Al2BiP (space group I-42d, No. 122) by r2SCAN and r2SCAN+rVV10 => largest component of the Pockels tensor 0.95 pm/V, largest EO figure of merit n³r 33.2 pm/V, maximum n³r/ε with ε along the applied field 2.61 pm/V
14H-SiC by r²SCAN => largest component of the Pockels tensor 0.34 pm/V, largest EO figure of merit n³r 5.93 pm/V, maximum n³r/ε with ε along the applied field 0.58 pm/V
MgBe2Te3 (space group Cc, No. 9) by r2SCAN and r2SCAN+rVV10 => largest component of the Pockels tensor 0.47 pm/V, largest EO figure of merit n³r 7.47 pm/V, maximum n³r/ε with ε along the applied field 0.91 pm/V
zinc-blende BeS (space group F-43m) by r²SCAN => largest component of the Pockels tensor 0.28 pm/V, largest EO figure of merit n³r 3.03 pm/V, maximum n³r/ε with ε along the applied field 0.43 pm/V
alpha-LiAlSiO4 (space group R3, No. 146) by r²SCAN => largest component of the Pockels tensor 0.03 pm/V, largest EO figure of merit n³r 0.13 pm/V, maximum n³r/ε with ε along the applied field 0.02 pm/V
GeSi3 (space group P-4m2) by r²SCAN => largest component of the Pockels tensor 0.02 pm/V, largest EO figure of merit n³r 0.85 pm/V, maximum n³r/ε with ε along the applied field 0.07 pm/V